Simulation summary

| Compound | Space group | Case | Theory | Change in net magnetic moment per vacancy [μ_B] |
|---|---|---|---|---|
| ThHfZr2C4 | R3m, no. 160 | neutral Va(C) center | r²SCAN | 1 |
| Ge2Sb2Se5 | P-3m1, no. 164 | neutral Va(Se) center | r2SCAN+rVV10 | 0.00 |